Calculated properties

| compound | space group | system | functional | outward relaxation of surface Cu atoms relative to the slab center [Å] |
|---|---|---|---|---|
| CuSeO3 | P-1 | (001) surface, ending in half a plane of Cu over SeO | r²SCAN | -1.07 |